DFT results

gaseous Mo(NtBu)2Br2⁺, doublet, cation of: dibromobis(tert-butylimido)molybdenum by ωB97X-D3(BJ) -> Hirshfeld charge on the Mo atom 0.72 e, Hirshfeld charge on each tert-butylimido ligand 0.21 e, Hirshfeld charge on each Br atom -0.07 e, Hirshfeld spin population on the Mo atom -0.24, Hirshfeld spin population on each tert-butylimido ligand 0.62, Hirshfeld spin population on each Br atom 0.00
bare Mo(110) surface, reaction SiMe3Cl → C3H8ClSi* + H* (by C-H scission; SiMe3Cl = chlorotrimethylsilane), supercell area of 1.12 nm² by r2SCAN+rVV10 -> C-H distance at the transition state (a bond that the reaction breaks) 1.47 Å, lower bound on the transition state's imaginary frequency 1090 cm-1
amorphous indium-zinc oxide (1:5 In:Zn), Zn atom (bonded to 4 O; 2.39 Å from the defect) at interstitial H (charge -1; as a hydroxyl; nearest metals Zn at 2.3 Å, Zn at 2.4 Å, Zn at 2.4 Å, Zn at 2.5 Å and In at 2.8 Å) by LAK on r2SCAN geometries (remark: such values missed their lab check; a learned potential made the glass; it may ionize in a larger cell; metals trap two of the electrons, and in HSE06 such forms are almost never as stable as charge +1) -> quadrupole coupling C_Q of ⁶⁷Zn 22.5 MHz
hexagonal La2O3, zinc atom occupying a lanthanum lattice site, spin-polarized, total moment 2 μB at charge state +1 and 1 μB at charge state 0 by HSE06 (remark: the same atoms are lower as another defect) -> mass-weighted displacement ΔQ between the charge states (+1/0) 3.72 amu^½ Å, largest displacement of an atom between the charge states (+1/0) 0.21 Å
wurtzite GaN with Mg on 4.17% of the cation sites and Ta on 2.08% of the cation sites, stress-free, one quasi-random Ga45Mg2TaN48 cell by r2SCAN (remark: not checked against measurements) -> longitudinal sound speed along c at open circuit 7.90 km/s
a Se vacancy near the interface of h-BN on monolayer WSe2, 1.6 Å into the monolayer WSe2 from interface 2, at a site bonded to 3 W by HISS (remark: one site in one model; not converged with the cell's size; the same calculation in HSE06 missed its lab check) -> transition level above valence band of monolayer WSe2 (0/-1) 1.20 eV
bare Pt(111) surface, one impact of a neutral 14.3 eV Xe atom, polar angle of incidence 45°, impact parameters of 1.53 Å and 1.54 Å with respect to two first-layer Pt atoms, surface temperature 0 K, evaluated when the force on the projectile peaks by r2SCAN+rVV10 on r2SCAN geometries (remark: not checked against measurements; one trajectory, not a mean) -> potential energy (relative to the slab at rest and the projectile far away) 4.23 eV
amorphous InGaZnO4 of low density (5.24 g/cm³), O atom (neighbours Ga at 1.91 Å (which has 4 O), Zn at 1.92 Å (4 O), Ga at 1.94 Å (4 O), Zn at 2.43 Å (4 O); 2.71 Å from the defect) at an O vacancy (charge +2; the missing O was bonded to 2 In and 2 Zn; nearest metals In at 2.0 Å, Zn at 2.2 Å, Zn at 2.3 Å, Ga at 3.4 Å and Ga at 3.8 Å) by r2SCAN with half a core hole (remark: such values missed their lab check; a learned potential made the glass; includes a lasting rearrangement of the glass) -> shift of the onset of the O K-edge absorption (relative to the same atom without the defect) -0.10 eV, shift of the centroid of the O K-edge absorption (relative to the same atom without the defect) -0.20 eV